First-principles data

The Te_{Se}× defect in trigonal PtSeTe in P3m1 (relative to the pure elements, supercell of 27 atoms) was studied in PBE+D3(BJ), where its formation energy equals 0.13 eV.